Crystal	Space group	Theory	Remark	Result
LiGeIrO4	Imma	PBEsol	-	magnetic moment 0.0 μB per atom
NaLiO	Pnma	r²SCAN	-	density ρ 2.61 g/cm^3; formation energy ΔEcp relative to the most competing phases 39 meV atom⁻¹; cohesive energy per atom 3.46 eV atom⁻¹
NaAl(PO4)F	C2/c	HSE06	-	calculated band gap Eg 7.8 eV
Mg5O4Te	P4/nmm	r2SCAN+rVV10	-	formation energy -2.4 eV atom⁻¹
TlAlSi2Te6	P1	r2SCAN+rVV10	-	magnetic moment 0.0 μB per atom
Sr4Fe4O11	P4/mmm	r²SCAN	the magnetic order is undecided	magnetic moment 0.0 μB per atom
NaOH	P21/m	r2SCAN+rVV10	-	magnetic moment 0.0 μB per atom
MnInSb2	I-42d	r²SCAN	-	magnetic moment 1.0 μB per atom
HfSiS	P4/nmm	PBE	-	rigidity modulus 92 GPa; Young's modulus 223 GPa
AuScF6	Cmcm	r2SCAN+rVV10	-	formation energy -2.7 eV atom⁻¹
Ba8YNi	P-3m1	r²SCAN	-	cell volume per atom 55 Å3/atom
V2ReO6	C2/m	r²SCAN	-	magnetic moment 0.6 μB per atom
SrRu4O8	I4/m	r²SCAN	-	cell volume per atom 11 Å3/atom
copper germanate	Cc	rev-vdW-DF2	-	maximum magnetic moment on an individual atom 0.47 Bohr magnetons; magnetic polarization J 0.00 T; FM stabilisation energy against the most favourable competing order -52 meV per magnetic atom
cesium hexabromoplatinate	P-3m1	r2SCAN+rVV10	-	bulk elastic modulus 15 GPa
TaFeGe	Amm2	r²SCAN	-	cell volume per atom 14 Å3/atom